Q: What does ωB97M-V//ωB97X-D3(BJ) give for gaseous Fe(CO)3(PF3) (name: tricarbonyl(trifluorophosphine)iron)?
A: The weight of Fe-centered 3d orbitals in the relaxed anion's excess-electron orbital is 52 %, the weight of C-centered 2p orbitals in the relaxed anion's excess-electron orbital is 22 %, the weight of O-centered 2p orbitals in the relaxed anion's excess-electron orbital is 15 %, the weight of the relaxed anion's excess-electron orbital outside the span of the occupied free-atom shells is 4 % and the rms radius of the anion orbital holding the extra electron after geometry relaxation is 1.6 Å.

Q: What does ωB97M-V//ωB97X-D3(BJ) give for gaseous Fe(CO)3(thf) (name: tricarbonyl(tetrahydrofuran)iron) (remark: spin-contaminated)?
A: The weight of Fe-centered 3d orbitals in the relaxed anion's excess-electron orbital is 58 %, the weight of C-centered 2p orbitals in the relaxed anion's excess-electron orbital is 22 %, the weight of O-centered 2p orbitals in the relaxed anion's excess-electron orbital is 11 %, the weight of the relaxed anion's excess-electron orbital outside the span of the occupied free-atom shells is 5 % and the rms radius of the anion orbital holding the extra electron after geometry relaxation is 1.6 Å.